DFT results

[r2SCAN meta-GGA] HfTa2B6 [P6/mmm]: N_5d(EF) of Hf in states/(eV·Hf atom) = 0.31, N_5d(EF) of Ta in states/(eV·Ta atom) = 0.59, N_2p(EF) of B in states/(eV·B atom) = 0.093
[r2SCAN meta-GGA] RuZn5 [Immm]: ρλ along the worst axis = 36.2 ×10⁻¹⁶ Ω m²
[HSE06 hybrid DFT] tetragonal thallium tetracyanoborate (TlBC4N4) [No. 88]: calculated minimum direct band gap = 6.26 eV, calculated band gap in the presence of spin-orbit coupling = 5.94 eV, calculated direct gap Eg,dir with spin-orbit coupling included = 6.00 eV
[r2SCAN+U] Ca2Fe2O7 [Fd-3m]: density of electronic states at εF = 0.13 per eV per atom
[r2SCAN meta-GGA] monoclinic AgZn3F8 [No. 8]: ⟨μ_spin(Ag)⟩ including induced moments = 1 μB
[r2SCAN meta-GGA] tetragonal Mg2TaPd9 [No. 123] (remark: metallic, and in good metals electrons carry most of the heat): ratio of bulk modulus to shear modulus = 2.59, longitudinal elastic wave velocity (vl) = 4.74 km s⁻¹, transverse sound velocity = 2.40 km s⁻¹, average sound speed v_avg = 2.69 km s⁻¹, Debye temperature θD = 323 K, minimum lattice contribution to the thermal conductivity = 0.86 W m⁻¹ K⁻¹
[r2SCAN+rVV10] monoclinic C3H10I3NO3Pb [No. 5]: mean Bader charge on nitrogen atoms = -1.14 e, mean Bader charge on hydrogen atoms = 0.36 e, mean Bader charge on lead atoms = 1.02 e, mean Bader charge on carbon atoms = 0.67 e, mean Bader charge on oxygen atoms = -1.24 e, mean Bader charge on iodine atoms = -0.58 e
[r2SCAN meta-GGA] rhombohedral Na8Si7O18 [No. 166]: calculated volume deformation potential of the minimum direct band gap = -6.72 eV, bulk modulus of elasticity = 131 GPa
[r2SCAN+rVV10] orthorhombic LaYbSe3 [No. 63]: bulk modulus B = 64 GPa
[r2SCAN+rVV10] HfTe4Br6 [P-1]: closest Hf–Br contact distance = 2.59 Å, nearest-neighbour Te–Te distance = 2.71 Å
[r2SCAN meta-GGA] Pd3CdH [Pm-3m]: mean Bader charge on palladium atoms = -0.15 e, mean Bader charge on cadmium atoms = 0.56 e, mean Bader charge on hydrogen atoms = -0.10 e
[r2SCAN meta-GGA] NiSi [Pmmn]: EFG Vzz (Ni) = -1.01 ×10²¹ V/m², ηQ(Ni) = 0.48, Ni quadrupolar coupling constant CQ (absolute value) = 3.94 MHz, highest ν_NQR(Ni) = 2.04 MHz, EFG Vzz (Si) = -3.32 ×10²¹ V/m², ηQ(Si) = 0.63
[HSE06 hybrid DFT] triclinic BaLa3Ti4O12 [No. 1]: highest Ti on-site moment magnitude within atom-centered spheres = 0.66 μB
[r2SCAN meta-GGA] orthorhombic Sc3NiB7 [No. 63]: mean Bader charge on scandium atoms = 1.57 e, mean Bader charge on nickel atoms = 0.17 e, mean Bader charge on boron atoms = -0.70 e
[r2SCAN meta-GGA] orthorhombic MgZnZrO4 [No. 74]: pressure derivative of the band gap = 18.6 meV/GPa, calculated band-gap deformation potential dE_g/d ln V = -2.81 eV, calculated volume deformation potential of the minimum direct band gap = -2.73 eV, bulk modulus of elasticity = 151 GPa
[r2SCAN meta-GGA] Cs2BaNp2O7 [I4/mmm]: electron effective mass = 6.80 m_0